DFT results

Within hybrid DFT (HSE06), Sc on Si's site next to vanadium (V, which isn't a vacancy) on Si's site in 4H-SiC (space group P63mc) (4H polytype, charge +1, spin 1/2, on the quasi-cubic site of Si and the quasi-cubic site of Si, about C1 symmetry, nucleus: V with 4 C at 1.83 to 1.93 Å, part of the defect, 5.13 Å from the atom with the most spin) (remark: transition-metal guests' couplings missed their lab check) is found to have an isotropic hyperfine constant a_iso of vanadium-51 of 1.41 MHz and an axial anisotropy (A∥ − A_iso)/2 of the ⁵¹V hyperfine tensor of -0.29 MHz.